Simulation summary

According to r2SCAN+U shifted to the HSE06 gap, Cs<sub>2</sub>RbUF<sub>8</sub> (I-4m2) has a real part of the refractive index at 589 nm with the electric field perpendicular to c of 1.53 and a n<sub>c</sub>(589 nm) of 1.52.
According to r2SCAN+rVV10 shifted to the HSE06 gap, KHg2PdBr8 (P-1) has a 589 nm refractive index for polarization 46° off the c-axis of 2.44, a refractive index at 589 nm in a direction 51° from the b axis of 2.73 and a n (λ = 589 nm, E at 48° to a) of 3.05.
At the HSE06 hybrid DFT level, CsAgCu<sub>2</sub>Br<sub>4</sub> (I222) shows a calculated bandgap energy of 3.3 eV.
According to r2SCAN meta-GGA, NaThON (R-3m) has an E<sub>hull</sub> of 81 meV/atom, an energy of cohesion of 5.75 eV atom⁻¹, a mass per unit volume of 7.69 g/cc and a SOC-corrected formation energy of -2.090 eV atom⁻¹.